Calculated properties

Compound & Symmetry & System & Theory & Remark & Result & experimental value \\
\hline
PrInO3 & P63cm & (11-20) surface & r2SCAN meta-GGA & 4f levels left out & VBM depth below vacuum 5.70 eV & - \\
NaGdMgWO6 & P21, no. 4 & - & r2SCAN+U & - & magnetic moment 0.00 Bohr magnetons per atom & - \\
La2IrCu3 & Fmmm, no. 69 & (111) face & r2SCAN meta-GGA & - & fluorine adsorption energy calculated with the r²SCAN functional -2.479 eV & - \\
Y4Si3 & I-43d & compare: mixture & RPBE & - & volume calculated with the RPBE functional 24.79 Å³/atom; formation energy computed using the RPBE functional -0.741 eV atom⁻¹ & - \\
Nb5Ni4P4 & I4/m, no. 87 & (231) face, NM calculation & r2SCAN meta-GGA & - & γ_surf 2.12 J/m² & - \\
HfMoGe & Pnma, no. 62 & - & r2SCAN meta-GGA & - & ρ_calc 11.25 g cm⁻³; formation energy with respect to competing phases -41 meV atom⁻¹; cohesive energy 5.88 eV atom⁻¹; DOS at the Fermi level 0.36 per eV per atom & - \\
Rh2Si & I4/mcm, no. 140 & (101) face & r2SCAN meta-GGA & - & workfunction 4.90 eV & - \\
AgIn3As2S2 & P-4m2 & neutral S vacancy & HSE06+D3 & - & vacancy-induced Δμ_tot 0.00 μ_B & - \\
Mg4GeN4 & P-1, no. 2 & (101) face & r2SCAN meta-GGA & - & γ_surf 1.64 J/m² & - \\
Pt31IrS32 & Immm, no. 71 & (112) face & r2SCAN meta-GGA & - & γ_surf 1.25 J/m² & - \\
LaB6 & Pm-3m & - & r2SCAN meta-GGA & - & ρ_calc 4.72 g cm⁻³; formation energy with respect to competing phases -183 meV atom⁻¹; cohesive energy 6.50 eV atom⁻¹; DOS at the Fermi level 0.11 per eV per atom & density 4.76 g/cm³, cohesive energy 6.249 eV per atom (atomisation enthalpy at 298 K, laser-induced fluorescence) \\
Ni4Ir & I4/m, no. 87 & - & r2SCAN meta-GGA & - & bulk modulus K 239 GPa & - \\
Hf3Co8Ga & R-3m, no. 166 & (0001) face & PET-MAD, on structures that it relaxed and DFT didn't & on (0001), with the saddle 0.94 eV below the gas & activation energy for dissociative chemisorption of H2O(g) (ML potential energies and geometries) 0.00 eV & - \\
Pt7InSi2 & I4/mmm, no. 139 & (001) face & r2SCAN meta-GGA & on the Pt side of (001), next to Pt & r²SCAN barrier height ΔE‡ for dissociating adsorbed H2S 0.06 eV; r2SCAN dissociative adsorption energy of H2S (adjacent fragments) -1.93 eV; H2S dissociation TS energy (r2SCAN) -0.87 eV & - \\
InNbO3 & R-3, no. 148 & - & HSE06 hybrid DFT & - & calculated Eg^dir 1.67 eV; calculated E_gap with SO coupling 1.10 eV & - \\
Ti3NbC4 & Cmmm, no. 65 & (201) face & r2SCAN meta-GGA & - & workfunction 4.02 eV & - \\